Simulation summary

At the PBEsol level, a neutral vacant Sn site (Vac_Sn) in trigonal Sr6SiSn2 in P31m (27 atoms/cell) (remark: doubtful) shows a total spin moment per cell of 0.243 Bohr magnetons and a largest single-site spin moment (m_max) of 0.007 Bohr magnetons. According to r2SCAN, As substituting for Se (3-fold site) in Sr2GeSe4 in Ama2 (1 in 16) has a total spin moment per cell of 1 Bohr magnetons and a largest single-site spin moment (m_max) of 0.392 Bohr magnetons. At the TASK level, a substitutional Fe impurity at the Ge site (Fe_Ge) in hexagonal Bi2Ge3O9 in P63/m (1 of 6 replaced) shows a total spin moment per cell of 4 Bohr magnetons and a largest single-site spin moment (m_max) of 3.453 Bohr magnetons. According to OFR2, Mn substituting for Al in AlN in Fm-3m (1 in 16) has a total spin moment per cell of 2 Bohr magnetons and a largest single-site spin moment (m_max) of 1.840 Bohr magnetons. At the rVV10 level, Re at the Sn position in Sb2SnTe4 in #166 (sublattice concentration 1/4) shows a total spin moment per cell of 1 Bohr magnetons and a largest single-site spin moment (m_max) of 0.688 Bohr magnetons. According to TASK, Ce substituting for La (4-fold site) in La3NbO7 in Cmcm (1 in 12) (remark: doubtful: the moment doesn't fit the electron count, so bands are partly filled on this k-mesh) has a total spin moment per cell of 0.773 Bohr magnetons and a largest single-site spin moment (m_max) of 0.876 Bohr magnetons. At the M05-2X level, a substitutional Ni impurity at the Al site (Ni_Al) in zinc aluminate spinel (1 of 16 replaced) shows a total spin moment per cell of 1 Bohr magnetons and a largest single-site spin moment (m_max) of 1.397 Bohr magnetons. According to r2SCAN, a substitutional Rh impurity at the Mo site (Rh_Mo) in scheelite-type strontium molybdate(VI) (12.5% Rh substitution) has a total spin moment per cell of 1 Bohr magnetons and a largest single-site spin moment (m_max) of 0.382 Bohr magnetons.